HfZr7C3N5 [Cm] was studied in DFT-PBEsol, where its density of states N(E) averaged over approximately E_F ± 0.4 eV equals 0.264 states/eV per atom and its E_mix (ref. HfZr7N8 and HfZr7C8, both C2/m) equals -39.56 meV per atom. Within DFT-r2SCAN, a neutral Nb-on-Ti antisite (next to 8 Si and 4 Ti) in NbTi3Si4 [Pmmm] (32-atom cell) is found to have a density of states N(E) averaged over approximately E_F ± 0.4 eV of 0.562 states/eV per atom. Cl substituting for Se in MoNbS2Se2 [P-6m2] (25% Cl) was studied in DFT (LDA), where its density of states N(E) averaged over approximately E_F ± 0.4 eV equals 0.590 states/eV per atom. Within DFT-r2SCAN, a neutral C vacancy (next to 6 Zr) in Zr3TiC4 [Pm-3m] (32-atom cell) is found to have a density of states N(E) averaged over approximately E_F ± 0.4 eV of 0.184 states/eV per atom. Molybdenum incorporated on the tungsten sublattice (MoW) in TiWRh2 [P4/mmm] (25% Mo substitution) was studied in DFT-PBEsol, where its density of states N(E) averaged over approximately E_F ± 0.4 eV equals 0.864 states/eV per atom. Sn substituting for Cr (site 1 of 2) in ZrTi2Cr2N5 [R3m] (1 in 8) was studied in DFT-r2SCAN, where its density of states N(E) averaged over approximately E_F ± 0.4 eV equals 0.260 states/eV per atom, its spin polarization around the Fermi energy equals -12.51 %, its total spin moment m_s of the cell equals 16.59 Bohr magnetons and its largest on-site spin moment equals 2.383 Bohr magnetons. Neutral interstitial oxygen (O_i) in C15 yttrium dialuminide (supercell of 48 atoms) was studied in DFT-r2SCAN (remark: doubtful: the average over energy may be far from the value at the Fermi level itself, and can even change the other way), where its density of states N(E) averaged over approximately E_F ± 0.4 eV equals 0.431 states/eV per atom. Bi substituting for S (next to 3 Nb) in NbSnS2Se2 [P3m1] (1 in 8) was studied in r²SCAN+rVV10, where its density of states N(E) averaged over approximately E_F ± 0.4 eV equals 0.326 states/eV per atom.